Relaxed structures from a DFT study of interstitial H at the Si core of the 90° Shockley partial in SiC (F-43m)

They can include metastable forms and reference structures, such as a clean host or a free molecule. Learned potentials proposed many of the starting structures, and made any amorphous part.

The defect in the dipole's cell (C288HSi288, charge +3), relaxed in r2SCAN:
577
Lattice="15.0888 -15.1411 0.0158 16.9147 15.1411 -0.0209 0 0 12.3218" pbc="T T T"
C 15.706 -12.927 0.014
Si 17.445 -12.278 0.022
C 12.053 -10.417 0.012
C 17.392 -10.395 0.012
Si 13.832 -9.78 0.011
Si 19.138 -9.733 0.011
C 8.443 -7.884 0.018
Si 10.241 -7.252 0.006
Si 15.606 -7.255 0.005
C 20.927 -5.379 0.004
Si 22.701 -4.783 0.02
Si 6.598 -4.707 0.014
C 22.753 -2.901 0.021
C 27.847 -2.917 0.006
C 6.526 -2.803 0.01
Si 2.871 -2.202 0.018
C 2.613 -0.312 0.047
Si 0.8 0.323 0.011
Si 6.034 0.382 0.028
C 27.267 2.156 0.006
Si 29.041 2.827 -0.004
Si 12.834 2.909 -0.002
C 18.153 4.734 -0.003
C 23.548 4.681 0.028
C 12.868 4.767 0.002
Si 25.35 5.324 0.005
Si 9.344 5.401 -0.008
Si 14.635 5.384 -0.001
Si 19.952 5.354 0.003
C 9.34 7.246 -0.004
C 14.637 7.257 0.003
C 19.967 7.253 0.001
Si 11.106 7.859 0.018
Si 16.403 7.89 -0.002
Si 21.755 7.882 0.007
C 11.082 9.716 0.045
C 16.365 9.775 -0.005
C 21.732 9.789 -0.002
Si 12.829 10.358 0.004
Si 18.127 10.407 -0.006
C 18.033 12.298 -0.013
Si 14.471 12.907 -0.017
Si 10.925 0.51 0.132
Si 23.544 2.754 0.063
Si 24.524 -2.323 0.168
C 25.057 -0.5 0.605
Si 8.817 0.514 1.205
C 26.59 -0.494 1.316
C 13.052 -12.936 1.549
C 20.029 -10.364 1.537
C 11.13 -7.891 1.548
C 16.49 -7.883 1.546
C 21.775 -7.877 1.54
Si 12.929 -7.261 1.546
Si 23.546 -7.285 1.55
Si 18.258 -7.245 1.545
C 12.968 -5.357 1.542
C 18.291 -5.366 1.541
C 7.552 -5.299 1.548
Si 9.369 -4.678 1.513
Si 14.774 -4.735 1.54
Si 20.067 -4.75 1.543
C 20.148 -2.868 1.535
C 14.88 -2.839 1.537
C 9.415 -2.737 1.458
Si 21.925 -2.271 1.55
Si 11.343 -2.164 1.516
Si 16.701 -2.205 1.531
C 22.169 -0.382 1.485
C 16.938 -0.318 1.513
Si 13.514 0.332 1.538
Si 18.767 0.313 1.49
Si 30.171 0.311 1.515
C 3.26 2.231 1.54
C 13.65 2.22 1.533
C 18.96 2.2 1.523
C 8.451 2.322 1.484
Si 20.797 2.804 1.53
Si 4.971 2.914 1.53
Si 15.434 2.855 1.533
Si 10.204 2.962 1.523
C 15.496 4.738 1.538
C 20.846 4.71 1.541
C 26.243 4.664 1.539
C 10.22 4.8 1.538
Si 6.69 5.416 1.516
Si 11.993 5.391 1.54
Si 17.279 5.371 1.537
C 17.292 7.26 1.539
C 22.667 7.252 1.549
Si 13.751 7.878 1.544
Si 19.073 7.89 1.54
C 13.716 9.751 1.547
C 19.044 9.788 1.536
Si 15.464 10.396 1.536
Si 20.821 10.425 1.537
C 15.374 12.281 1.525
Si 17.11 12.929 1.527
C 16.893 14.821 1.527
Si 14.808 -12.295 1.555
C 14.737 -10.406 1.551
Si 11.129 -9.81 1.553
Si 16.499 -9.768 1.551
Si 7.544 -7.24 1.56
C 23.543 -5.443 1.557
Si 25.293 -4.834 1.623
C 3.83 -2.813 1.559
Si 26.966 -2.329 1.554
Si 5.61 -2.152 1.573
C 5.346 -0.257 1.619
C 11.764 -0.304 1.564
Si 3.475 0.349 1.573
Si 26.267 2.724 1.552
Si 22.654 5.325 1.567
C 11.99 7.246 1.554
C 25.264 -2.994 1.713
C 24.383 2.106 1.655
Si 23.919 0.232 1.867
C 9.117 -0.281 2.912
Si 8.601 -2.119 3.03
C 29.278 -0.337 3.012
Si 21.342 0.269 3.015
Si 27.399 0.263 2.963
Si 10.888 0.354 3.05
Si 7.57 2.968 3.021
C 7.579 4.809 3.048
C 15.717 -12.926 3.094
Si 17.458 -12.28 3.097
C 12.049 -10.424 3.09
C 17.394 -10.4 3.091
Si 13.83 -9.784 3.089
Si 19.142 -9.75 3.085
C 8.442 -7.886 3.097
C 13.823 -7.888 3.086
C 19.131 -7.884 3.084
Si 15.606 -7.256 3.085
Si 20.893 -7.267 3.082
Si 10.237 -7.243 3.085
C 15.645 -5.365 3.081
C 20.903 -5.414 3.084
C 10.26 -5.309 3.072
Si 22.67 -4.842 3.09
Si 12.085 -4.72 3.079
Si 17.432 -4.734 3.08
Si 6.654 -4.649 3.094
C 22.675 -3.019 3.086
C 27.849 -2.903 3.101
C 12.171 -2.815 3.08
C 17.534 -2.846 3.075
C 6.656 -2.668 3.094
Si 2.872 -2.201 3.093
Si 14.034 -2.202 3.077
Si 19.328 -2.222 3.073
C 2.646 -0.306 3.101
C 14.311 -0.314 3.084
C 19.544 -0.335 3.051
Si 0.823 0.325 3.078
Si 16.124 0.326 3.071
C 11.019 2.237 3.052
C 16.285 2.212 3.071
C 21.657 2.156 3.093
C 27.242 2.162 3.065
C 5.827 2.349 3.076
Si 18.093 2.844 3.068
Si 29.029 2.817 3.062
Si 12.798 2.865 3.061
C 12.847 4.737 3.078
C 18.159 4.736 3.075
C 23.545 4.68 3.128
Si 25.351 5.322 3.087
Si 9.341 5.413 3.07
Si 14.624 5.37 3.076
Si 19.959 5.358 3.08
C 14.63 7.246 3.082
C 9.339 7.256 3.081
C 19.978 7.265 3.079
Si 11.109 7.854 3.099
Si 16.399 7.885 3.078
Si 21.772 7.9 3.085
C 11.092 9.701 3.127
C 16.363 9.772 3.076
C 21.767 9.83 3.077
Si 12.828 10.361 3.093
Si 18.127 10.406 3.074
C 18.033 12.298 3.067
Si 14.465 12.916 3.056
Si 6.028 0.505 3.213
Si 23.533 2.755 3.184
Si 24.357 -2.347 3.265
C 23.843 -0.514 3.729
Si 8.139 0.534 4.245
C 22.303 -0.502 4.402
C 26.733 -0.382 4.547
C 13.037 -12.94 4.624
Si 14.802 -12.299 4.629
C 14.733 -10.409 4.63
C 20.03 -10.358 4.635
Si 11.147 -9.787 4.631
Si 16.497 -9.77 4.629
C 11.14 -7.876 4.625
C 16.487 -7.886 4.626
C 21.778 -7.877 4.624
Si 12.934 -7.256 4.624
Si 18.256 -7.251 4.623
Si 23.547 -7.277 4.637
Si 7.544 -7.241 4.638
C 12.971 -5.355 4.619
C 18.286 -5.374 4.622
C 23.545 -5.428 4.643
C 7.554 -5.3 4.635
Si 20.061 -4.764 4.622
Si 9.37 -4.685 4.623
Si 14.777 -4.735 4.62
C 20.135 -2.892 4.617
C 3.823 -2.825 4.627
C 14.883 -2.841 4.617
C 9.417 -2.744 4.622
Si 21.908 -2.328 4.609
Si 26.96 -2.272 4.631
Si 5.593 -2.156 4.631
Si 11.309 -2.194 4.63
Si 16.703 -2.206 4.615
C 11.614 -0.298 4.625
C 16.935 -0.319 4.614
Si 13.501 0.347 4.609
Si 18.747 0.317 4.598
Si 30.147 0.308 4.57
C 3.26 2.232 4.629
C 13.632 2.222 4.611
C 18.947 2.205 4.613
C 8.434 2.332 4.556
Si 20.778 2.819 4.618
Si 26.338 2.803 4.637
Si 4.97 2.926 4.617
Si 10.183 2.919 4.567
Si 15.435 2.856 4.609
C 15.491 4.736 4.617
C 20.839 4.721 4.625
C 26.278 4.709 4.622
C 10.215 4.768 4.605
Si 22.648 5.337 4.649
Si 6.694 5.413 4.597
Si 11.984 5.379 4.614
Si 17.279 5.369 4.616
C 11.987 7.236 4.635
C 17.29 7.257 4.618
C 22.665 7.26 4.631
Si 13.749 7.871 4.623
Si 19.073 7.887 4.619
C 13.717 9.741 4.626
C 19.043 9.784 4.614
Si 15.463 10.396 4.614
Si 20.82 10.42 4.614
C 15.372 12.285 4.602
Si 17.109 12.93 4.602
C 16.889 14.823 4.584
Si 25.302 -4.823 4.682
C 25.278 -2.975 4.738
C 5.221 -0.28 4.701
Si 3.431 0.346 4.655
C 24.556 2.14 4.74
Si 24.987 0.257 4.953
C 8.05 -0.269 6.036
Si 21.516 0.26 6.045
Si 8.374 -2.174 6.117
Si 19.339 -2.221 6.149
C 19.631 -0.338 6.099
C 29.361 -0.341 6.126
Si 16.104 0.326 6.146
Si 27.565 0.262 6.081
Si 11.107 0.507 6.142
C 21.689 2.157 6.135
C 11.02 2.305 6.141
Si 12.831 2.902 6.147
Si 7.583 2.955 6.098
C 7.58 4.792 6.137
Si 9.343 5.395 6.143
C 18.035 12.298 6.147
Si 14.47 12.906 6.143
C 15.708 -12.926 6.172
Si 17.447 -12.274 6.172
C 12.053 -10.417 6.172
C 17.393 -10.394 6.171
Si 13.832 -9.78 6.172
Si 19.14 -9.733 6.165
C 8.442 -7.884 6.179
C 13.822 -7.884 6.168
C 19.136 -7.867 6.165
Si 10.241 -7.253 6.167
Si 15.606 -7.255 6.166
Si 20.904 -7.249 6.164
C 15.644 -5.364 6.163
C 20.928 -5.381 6.166
C 10.272 -5.333 6.155
Si 22.701 -4.784 6.181
Si 6.611 -4.697 6.173
Si 12.092 -4.732 6.16
Si 17.433 -4.734 6.161
C 22.753 -2.901 6.182
C 27.846 -2.918 6.167
C 6.557 -2.776 6.169
C 12.19 -2.828 6.155
C 17.537 -2.845 6.157
Si 2.874 -2.203 6.171
Si 14.037 -2.211 6.156
C 2.612 -0.311 6.181
C 14.28 -0.316 6.153
Si 0.796 0.324 6.16
Si 6.038 0.418 6.191
C 16.272 2.212 6.152
C 27.267 2.156 6.166
C 5.875 2.277 6.158
Si 18.085 2.846 6.151
Si 23.544 2.754 6.225
Si 29.04 2.827 6.155
C 18.152 4.735 6.158
C 23.548 4.681 6.189
C 12.849 4.753 6.159
Si 25.35 5.324 6.166
Si 14.63 5.377 6.158
Si 19.953 5.355 6.163
C 9.34 7.239 6.157
C 14.631 7.25 6.163
C 19.969 7.257 6.162
Si 11.105 7.856 6.177
Si 16.401 7.887 6.158
Si 21.759 7.886 6.168
C 11.082 9.713 6.206
C 16.364 9.773 6.156
C 21.741 9.799 6.159
Si 12.828 10.356 6.164
Si 18.128 10.406 6.153
Si 24.524 -2.324 6.329
C 25.057 -0.501 6.766
C 26.59 -0.495 7.477
C 9.411 -2.751 7.635
C 22.171 -0.382 7.647
Si 8.578 0.53 7.567
C 13.051 -12.937 7.708
Si 14.807 -12.294 7.713
C 14.737 -10.406 7.711
C 20.027 -10.36 7.699
Si 11.129 -9.811 7.714
Si 16.499 -9.768 7.71
C 11.13 -7.89 7.71
C 16.49 -7.884 7.706
C 21.776 -7.884 7.703
Si 12.929 -7.261 7.709
Si 23.546 -7.289 7.71
Si 7.543 -7.243 7.721
Si 18.258 -7.247 7.705
C 12.966 -5.355 7.706
C 18.292 -5.368 7.702
C 23.542 -5.447 7.718
C 7.55 -5.299 7.711
Si 20.067 -4.751 7.705
Si 9.367 -4.692 7.681
Si 14.774 -4.736 7.703
C 20.149 -2.869 7.697
C 3.832 -2.811 7.718
C 14.876 -2.839 7.701
Si 21.926 -2.272 7.712
Si 26.965 -2.33 7.714
Si 5.611 -2.162 7.726
Si 11.307 -2.197 7.672
Si 16.699 -2.208 7.695
C 5.316 -0.262 7.744
C 11.616 -0.292 7.683
C 16.928 -0.319 7.68
Si 18.765 0.312 7.654
Si 30.169 0.311 7.672
Si 3.42 0.355 7.705
Si 13.497 0.355 7.688
C 3.256 2.236 7.698
C 13.629 2.227 7.69
C 18.957 2.199 7.684
C 8.425 2.316 7.661
Si 26.267 2.723 7.713
Si 20.797 2.804 7.691
Si 4.964 2.929 7.683
Si 10.204 2.938 7.705
Si 15.432 2.859 7.693
C 15.489 4.737 7.698
C 20.845 4.709 7.702
C 26.243 4.664 7.7
C 10.209 4.773 7.695
Si 22.654 5.324 7.728
Si 6.691 5.409 7.676
Si 11.986 5.381 7.704
Si 17.277 5.371 7.698
C 11.984 7.236 7.714
C 17.29 7.26 7.699
C 22.667 7.252 7.71
Si 13.747 7.873 7.706
Si 19.072 7.89 7.7
C 13.713 9.746 7.707
C 19.044 9.788 7.697
Si 15.462 10.394 7.696
Si 20.821 10.425 7.697
C 15.372 12.279 7.684
Si 17.108 12.928 7.685
C 16.89 14.821 7.679
Si 25.292 -4.837 7.784
C 24.383 2.106 7.816
C 25.263 -2.997 7.874
Si 23.92 0.231 8.028
C 9.112 -0.283 9.141
Si 27.399 0.263 9.124
Si 19.138 -9.749 9.249
C 13.823 -7.889 9.247
C 19.13 -7.885 9.245
Si 15.606 -7.257 9.246
Si 20.892 -7.268 9.243
Si 10.237 -7.246 9.249
C 15.645 -5.367 9.242
C 20.904 -5.416 9.244
C 10.257 -5.311 9.238
Si 12.08 -4.716 9.244
Si 17.432 -4.736 9.241
C 22.676 -3.02 9.247
C 12.153 -2.8 9.241
C 17.534 -2.848 9.235
Si 8.589 -2.15 9.211
Si 14.017 -2.204 9.239
Si 19.328 -2.224 9.234
C 14.243 -0.312 9.244
C 19.543 -0.336 9.211
C 29.28 -0.338 9.173
Si 0.808 0.326 9.234
Si 16.098 0.329 9.227
Si 21.342 0.268 9.176
C 11.016 2.242 9.229
C 16.275 2.212 9.229
C 27.243 2.161 9.226
C 5.813 2.347 9.247
Si 18.089 2.843 9.228
Si 29.029 2.816 9.223
Si 12.8 2.87 9.241
Si 7.562 2.959 9.218
C 12.844 4.737 9.241
C 18.156 4.735 9.235
C 7.573 4.792 9.22
Si 25.351 5.32 9.248
Si 9.339 5.402 9.237
Si 14.623 5.37 9.241
Si 19.957 5.356 9.241
C 9.336 7.246 9.24
C 14.628 7.245 9.243
C 19.976 7.264 9.24
Si 16.398 7.884 9.24
Si 21.771 7.898 9.247
C 16.361 9.771 9.236
C 21.763 9.83 9.238
Si 18.124 10.404 9.235
C 18.029 12.297 9.226
Si 14.465 12.915 9.217
C 15.711 -12.926 9.253
Si 17.449 -12.277 9.261
C 12.05 -10.425 9.251
C 17.392 -10.399 9.252
Si 13.83 -9.785 9.25
C 8.441 -7.887 9.258
Si 22.67 -4.844 9.251
Si 6.65 -4.656 9.258
C 27.849 -2.905 9.262
C 6.649 -2.66 9.257
Si 2.865 -2.204 9.252
C 2.627 -0.304 9.252
Si 10.884 0.371 9.255
Si 5.745 0.529 9.336
C 21.656 2.156 9.254
Si 23.533 2.754 9.345
C 23.545 4.679 9.289
Si 11.107 7.849 9.261
C 11.09 9.697 9.288
Si 12.827 10.358 9.254
Si 24.358 -2.348 9.426
H 7.169 0.228 9.639
C 23.844 -0.514 9.891
C 22.304 -0.503 10.562
Si 8.355 0.521 10.634
C 26.735 -0.382 10.709
Si 30.148 0.308 10.733
C 8.441 2.322 10.745
C 16.891 14.823 10.749
C 13.037 -12.94 10.785
Si 14.8 -12.3 10.793
C 14.732 -10.41 10.792
C 20.024 -10.357 10.798
Si 11.148 -9.788 10.792
Si 16.496 -9.771 10.792
C 11.14 -7.878 10.786
C 16.487 -7.887 10.787
C 21.777 -7.878 10.784
Si 12.934 -7.254 10.785
Si 18.255 -7.251 10.785
Si 23.546 -7.278 10.798
Si 7.542 -7.244 10.799
C 12.97 -5.352 10.778
C 18.287 -5.375 10.782
C 23.545 -5.43 10.803
C 7.549 -5.304 10.797
Si 20.061 -4.764 10.782
Si 25.302 -4.824 10.843
Si 9.365 -4.687 10.792
Si 14.776 -4.734 10.779
C 20.135 -2.893 10.777
C 3.81 -2.83 10.788
C 14.879 -2.84 10.772
C 9.403 -2.744 10.796
Si 21.908 -2.328 10.769
Si 26.96 -2.273 10.792
Si 5.571 -2.159 10.796
Si 11.297 -2.168 10.809
Si 16.698 -2.206 10.772
C 11.571 -0.271 10.841
C 16.921 -0.319 10.765
Si 3.382 0.341 10.83
Si 13.44 0.347 10.804
Si 18.74 0.317 10.753
C 3.247 2.232 10.791
C 13.635 2.223 10.776
C 18.944 2.205 10.771
Si 20.776 2.818 10.778
Si 26.338 2.803 10.798
Si 4.957 2.93 10.809
Si 10.215 2.93 10.773
Si 15.429 2.853 10.774
C 15.492 4.736 10.778
C 20.838 4.719 10.786
C 26.278 4.709 10.783
C 10.214 4.774 10.771
Si 22.647 5.335 10.809
Si 6.689 5.413 10.769
Si 11.99 5.382 10.787
Si 17.278 5.367 10.777
C 11.987 7.238 10.797
C 17.289 7.256 10.779
C 22.663 7.257 10.791
Si 13.75 7.872 10.786
Si 19.07 7.884 10.78
C 13.717 9.742 10.787
C 19.038 9.78 10.774
Si 15.463 10.397 10.776
Si 20.813 10.415 10.778
C 15.371 12.286 10.763
Si 17.109 12.93 10.765
C 25.279 -2.975 10.899
C 5.156 -0.276 10.853
C 24.556 2.14 10.901
Si 24.988 0.257 11.114
C 7.818 -0.297 12.172
Si 21.514 0.26 12.203
Si 27.566 0.262 12.243
C 13.823 -7.884 12.327
C 19.135 -7.866 12.327
Si 20.903 -7.247 12.325
C 15.644 -5.363 12.322
C 10.273 -5.333 12.316
Si 12.092 -4.726 12.32
Si 17.432 -4.733 12.321
C 12.195 -2.827 12.313
C 17.536 -2.844 12.314
Si 8.324 -2.173 12.278
Si 14.038 -2.202 12.314
Si 19.338 -2.22 12.308
C 14.294 -0.316 12.309
C 19.628 -0.338 12.255
C 29.364 -0.34 12.29
Si 16.098 0.326 12.302
C 16.277 2.212 12.313
C 21.688 2.157 12.295
C 5.872 2.266 12.316
C 11.075 2.351 12.315
Si 18.084 2.845 12.311
Si 7.577 2.955 12.301
C 7.578 4.796 12.298
